DFT results

BEEF-vdW on rev-vdW-DF2 geometries gives an ordered monolayer of the phosphonic acid C6H7O3P (R-PO(OH)2 → RPO3H* + ½ H2, R = phenyl) on (111) face of bare nickel (packing density 4.81 molecules/nm², 2 per supercell) (remark: this kind of calculation missed its lab check; such changes were mostly too negative) a work function shift relative to the uncoated surface of -1.39 eV.

rev-vdW-DF2 predicts that an ordered monolayer of the phosphonic acid C8H19O3P (R-PO(OH)2 → RPO3* + H2, R = octyl) on (111) face of bare silver (packing density 3.97 molecules/nm², 2 per supercell) (remark: this kind of calculation missed its lab check; such changes were mostly too negative) has a work function shift relative to the uncoated surface of 0.48 eV.

rev-vdW-DF2 predicts that an ordered monolayer of the thiol C11H24OS (R-SH → RS* + ½ H2, R = 11-hydroxyundecyl) on clean NiAl(110) surface (packing density 3.46 molecules/nm², 2 per supercell) (remark: this kind of calculation missed its lab check; such changes were mostly too negative) has a work function shift relative to the uncoated surface of -1.48 eV.

rev-vdW-DF2 predicts that an ordered monolayer of C6H6O (R-OH → RO* + H*, R = phenyl, H* on a surface anion) on pristine α-Al2O3(1-102) (packing density 4.11 molecules/nm², 2 per supercell) (remark: this kind of calculation missed its lab check; such changes were mostly too negative) has a WF shift vs. uncoated substrate (flat-band vacuum-level step) of -0.21 eV.

rev-vdW-DF2 predicts that an ordered monolayer of the carboxylic acid C19H38O2 (R-COOH → RCOO* + H*, R = octadecyl, H* on a surface anion) on bare rutile GeO2(110) (packing density 3.74 molecules/nm², 2 per supercell) (remark: this kind of calculation missed its lab check; sensitive to the slab's thickness; such changes were mostly too negative) has a WF shift vs. uncoated substrate (flat-band vacuum-level step) of -2.48 eV.

r2SCAN+rVV10 on rev-vdW-DF2 geometries gives an ordered monolayer of the phosphonic acid C11H23O3P (R-PO(OH)2 → RPO3H* + ½ H2, R = undec-10-enyl) on bare Al(111) (3.63 molecules per nm², 1 per cell) (remark: this kind of calculation missed its lab check; such changes were mostly too negative; a thicker slab binds a little more weakly) a work function shift relative to the uncoated surface of -1.60 eV.

r2SCAN+rVV10 on rev-vdW-DF2 geometries gives an ordered monolayer of the silanetriol C10H7F17O3Si (O-H* + R-Si(OH)3 → O-Si(OH)2R* + H2O, R = 1H,1H,2H,2H-perfluorodecyl) on hydroxylated monoclinic HfO2(001) with 7.6 bridging OH per nm² (packing density 2.53 molecules/nm², 2 per supercell) (remark: this kind of calculation missed its lab check; such changes were mostly too negative; the silanes aren't cross-linked) a WF shift vs. uncoated substrate (flat-band vacuum-level step) of 0.45 eV.

r2SCAN+rVV10 on rev-vdW-DF2 geometries predicts that an ordered monolayer of the phosphonic acid C12H11O3P (R-PO(OH)2 → RPO3H* + ½ H2, R = biphenyl-4-yl) on (111) face of bare gold (packing density 3.43 molecules/nm², 1 per supercell) (remark: this kind of calculation missed its lab check; such changes were mostly too negative; without the herringbone reconstruction) has a work function shift relative to the uncoated surface of -0.74 eV.